Calculated properties

We ran ωB97X-D3(BJ) on gaseous MnEt(CO)5⁻ (doublet, anion of: pentacarbonyl(ethyl)manganese) and found that its Hirshfeld charge on the Mn atom is -0.09 e, its Hirshfeld charge on the ethyl ligand is -0.24 e, its least positive Hirshfeld charge on one carbonyl ligand is -0.20 e, its most positive Hirshfeld charge on one carbonyl ligand is -0.10 e, its Hirshfeld spin population on the Mn atom is 0.36 and its Hirshfeld spin population on the ethyl ligand is 0.02.